Calculated properties

Compound	Space group	Theory	E_f [eV per atom]
Mo1 Pd1 W2	P4/mmm	PET-MAD-S 1.6 (machine-learned potential)	0.2
YSc2S3	P-3m1	MS1	-2.0